## Mo<sub>4</sub>AlC<sub>2</sub>As (space group #187)
GGA-PBEsol results
elastic modulus C<sub>33</sub>: 365.3 GPa
elastic modulus C<sub>44</sub>: 63.07 GPa
VRH Poisson's ratio: 0.325
polycrystalline longitudinal elastic wave velocity v<sub>l</sub>: 6.301 km/s
polycrystalline shear wave velocity: 3.210 km/s
Debye temperature from elastic constants: 454.1 K